Simulation summary

## Al3 Mo1 Nb12 (Pmmm)
OFR2 results
mean density of states in a window of roughly ±0.4 eV centred on EF: 1.003 states/eV per atom

## Ag1 F1 Ra1 S1 (P4/nmm), (100) surface plane, 8.6 Å film
HSE06 results
theoretical minimum direct band gap: 2.435 eV